Simulation summary

We ran r²SCAN+rVV10 on the reaction H2 → H* + H* on Cu2O(100) surface bearing 5.6 bridging OH groups per nm², representing the native oxide of copper (in-plane cell area 1.43 nm²) (remark: this method missed its lab check on barriers; a higher saddle may lie on the way; a lower path may exist) and found that its activation barrier (from the adsorbed state) is 1.32 eV and its transition-state energy (relative to the separated reactants) is 1.23 eV.